Relaxed structures from a DFT study of B on Be's site next to a vacancy of O in BeO (P63mc)

They can include metastable forms, forms that only their symmetry keeps from distorting, and reference structures, such as a clean host or a free molecule. Many lattices were held, and may come from another functional. Learned potentials proposed many of the starting structures, and made any amorphous part.

A supercell with the defect (1 B, 111 Be and 111 O atoms, charge +1), relaxed in r2SCAN:
223
Lattice="-1.3454 -11.6513 4.3706 -9.4176 -6.9908 -4.3706 9.4176 2.3303 -8.7411" pbc="T T T"
O 0 -7.767 -11.463
O -1.346 -5.436 -11.461
O 1.347 -5.436 -11.461
O 2.699 -3.105 -11.462
Be 0 -6.209 -10.925
Be 1.348 -3.88 -10.927
O -1.344 -13.202 -9.284
O 0 -10.874 -9.294
O -1.346 -8.548 -9.285
O 1.346 -8.549 -9.285
O -2.691 -6.215 -9.276
O 0 -6.215 -9.276
O 2.692 -6.216 -9.276
O 1.347 -3.882 -9.276
O 4.039 -3.883 -9.276
O 5.382 -1.553 -9.274
Be -1.344 -14.756 -8.742
Be 0 -12.426 -8.744
Be -1.345 -10.099 -8.745
Be 1.344 -10.1 -8.745
Be -2.691 -7.769 -8.743
Be 0 -7.771 -8.75
Be 2.691 -7.77 -8.742
Be -4.034 -5.44 -8.738
Be -1.346 -5.436 -8.746
Be 1.347 -5.436 -8.746
Be 4.033 -5.438 -8.739
Be 0.001 -3.106 -8.742
Be 2.689 -3.105 -8.741
Be 5.37 -3.102 -8.736
Be 6.717 -0.769 -8.736
O -1.344 -14.756 -7.092
O -2.697 -12.427 -7.092
O 0 -12.426 -7.094
O 2.697 -12.431 -7.092
O -4.042 -10.102 -7.09
O -1.346 -10.097 -7.092
O 1.345 -10.098 -7.092
O 4.039 -10.105 -7.091
O -5.385 -7.773 -7.089
O -2.689 -7.769 -7.087
O 0 -7.771 -7.096
O 2.689 -7.77 -7.088
O 5.381 -7.769 -7.089
O -4.034 -5.441 -7.087
O -1.346 -5.437 -7.092
O 1.346 -5.437 -7.092
O 4.033 -5.438 -7.087
O 6.724 -5.438 -7.091
O 0.001 -3.106 -7.085
O 2.689 -3.106 -7.087
O 5.381 -3.106 -7.092
O 8.082 -3.113 -7.129
O 4.032 -0.77 -7.089
O 6.727 -0.779 -7.093
Be -2.688 -15.533 -6.556
Be -4.039 -13.206 -6.556
Be -1.346 -13.203 -6.557
Be 1.347 -13.204 -6.556
Be -5.386 -10.877 -6.553
Be -2.692 -10.875 -6.556
Be 0 -10.875 -6.557
Be 2.691 -10.876 -6.556
Be -4.037 -8.547 -6.556
Be -1.345 -8.546 -6.56
Be 1.344 -8.546 -6.56
Be 4.036 -8.548 -6.556
Be -5.38 -6.217 -6.553
Be -2.689 -6.216 -6.558
Be 0 -6.215 -6.583
Be 2.689 -6.216 -6.558
Be 5.376 -6.217 -6.552
Be -1.343 -3.884 -6.558
Be 1.346 -3.884 -6.558
Be 4.033 -3.884 -6.554
Be 6.723 -3.887 -6.56
Be 2.689 -1.551 -6.554
Be 5.378 -1.551 -6.554
Be 8.073 -1.55 -6.561
Be 6.728 0.777 -6.555
O -5.383 -15.534 -4.902
O -2.69 -15.534 -4.905
O -6.735 -13.207 -4.907
O -4.038 -13.203 -4.905
O -1.345 -13.203 -4.905
O 1.345 -13.203 -4.905
O -5.382 -10.875 -4.903
O -2.687 -10.869 -4.903
O 0 -10.871 -4.904
O 2.687 -10.87 -4.903
O 5.382 -10.877 -4.906
O -6.727 -8.547 -4.905
O -4.033 -8.542 -4.904
O -1.336 -8.534 -4.892
O 1.336 -8.535 -4.892
O 4.033 -8.543 -4.904
O 6.727 -8.543 -4.905
O -5.376 -6.213 -4.903
O -2.677 -6.211 -4.892
O 0 -6.215 -4.925
O 2.677 -6.212 -4.891
O 5.376 -6.213 -4.902
O -1.341 -3.898 -4.891
O 1.341 -3.897 -4.891
O 4.034 -3.885 -4.902
O 6.729 -3.882 -4.913
O 2.688 -1.558 -4.901
O 5.38 -1.554 -4.905
Be -6.719 -14.763 -4.36
Be -4.032 -14.758 -4.368
Be -5.369 -12.423 -4.365
Be -2.687 -12.425 -4.371
Be 0 -12.426 -4.371
Be 2.686 -12.424 -4.369
Be -6.717 -10.091 -4.365
Be -4.033 -10.096 -4.369
Be -1.341 -10.095 -4.371
Be 1.342 -10.095 -4.371
Be 4.034 -10.097 -4.37
Be 6.726 -10.095 -4.368
Be -8.071 -7.765 -4.368
Be -5.38 -7.767 -4.37
Be -2.692 -7.769 -4.371
Be 2.693 -7.77 -4.371
Be 5.381 -7.767 -4.37
Be 0 -7.746 -4.401
Be -6.725 -5.436 -4.371
Be -4.032 -5.436 -4.37
Be -1.325 -5.449 -4.4
Be 1.326 -5.449 -4.4
Be 4.032 -5.436 -4.37
Be 6.726 -5.436 -4.373
Be -2.689 -3.112 -4.37
Be 0 -3.105 -4.371
Be 2.69 -3.112 -4.37
Be 5.381 -3.107 -4.372
Be 1.345 -0.78 -4.369
Be 4.035 -0.78 -4.37
O -8.081 -12.434 -2.758
O -8.072 -17.087 -2.721
O -6.724 -14.76 -2.721
O -4.032 -14.759 -2.716
O -5.382 -12.429 -2.721
O -2.688 -12.422 -2.719
O 0 -12.419 -2.717
O -6.727 -10.1 -2.722
O -4.035 -10.097 -2.718
O -1.334 -10.07 -2.716
O 1.335 -10.07 -2.715
O 4.035 -10.097 -2.719
O -5.38 -7.767 -2.719
O -2.691 -7.768 -2.715
O 2.691 -7.768 -2.715
O 5.38 -7.766 -2.719
O 0 -7.638 -2.666
O -1.232 -5.502 -2.665
O 1.233 -5.503 -2.665
O -4.007 -5.442 -2.715
O 4.007 -5.441 -2.715
O -2.672 -3.13 -2.716
O 0 -3.107 -2.715
O 2.672 -3.13 -2.715
O 1.345 -0.778 -2.718
Be -8.068 -15.536 -2.189
Be -5.376 -15.538 -2.182
Be -9.418 -13.205 -2.202
Be -6.724 -13.209 -2.189
Be -4.032 -13.205 -2.183
Be -1.344 -13.202 -2.185
Be -8.073 -10.871 -2.19
Be -5.381 -10.876 -2.182
Be -2.689 -10.87 -2.184
Be 0 -10.868 -2.182
Be 2.69 -10.87 -2.184
Be -6.728 -8.543 -2.184
Be -4.045 -8.549 -2.182
Be -1.368 -8.533 -2.17
Be 1.369 -8.534 -2.17
Be 4.046 -8.549 -2.182
Be -5.378 -6.215 -2.185
Be -2.693 -6.239 -2.17
Be 2.694 -6.239 -2.17
Be -4.032 -3.886 -2.182
Be -1.324 -3.869 -2.17
Be 1.325 -3.87 -2.17
Be 2.687 -1.557 -2.184
Be 0 -1.544 -2.182
B 0 -6.214 -2.1
O -9.416 -17.865 -0.535
O -8.074 -15.533 -0.543
O -5.379 -15.537 -0.532
O -6.729 -13.204 -0.542
O -4.034 -13.21 -0.532
O -1.345 -13.208 -0.532
O -5.38 -10.876 -0.534
O -2.688 -10.873 -0.534
O 0 -10.873 -0.532
O 2.688 -10.873 -0.534
O -4.034 -8.543 -0.532
O -1.343 -8.536 -0.536
O 1.343 -8.535 -0.536
O -2.683 -6.216 -0.536
O -1.339 -3.89 -0.536
O 1.339 -3.89 -0.536
O 0 -1.556 -0.533
Be -6.727 -14.758 -0.002
Be -5.381 -12.431 -0.001
Be -2.691 -12.43 0.001
Be -4.038 -10.1 0.003
Be -1.347 -10.109 0.006
Be 1.347 -10.109 0.006
Be -2.698 -7.771 0.011
Be 0 -7.813 -0.017
Be -1.386 -5.414 -0.017
Be 1.386 -5.414 -0.016
Be 0 -3.099 0.011
O -1.344 -10.096 1.649
O 0 -7.756 1.613
O -2.69 -12.429 1.652
Be -4.033 -13.208 2.185
Be -2.693 -10.874 2.188
Be 0.001 -10.875 2.188
Be -1.35 -8.544 2.182
